First-principles data

Within HSE06, Li3Cu2In5O10 [P2/m] is found to have a calculated minimum vertical gap between the valence and conduction bands of 1.96 eV.
Within r2SCAN, Cs2RbGaF6 [Fm-3m] is found to have a density of 4.63 g/cm3, an energy above the lowest-energy combination of other phases of -20 meV/atom and a cohesive energy per atom of 4.09 eV/atom.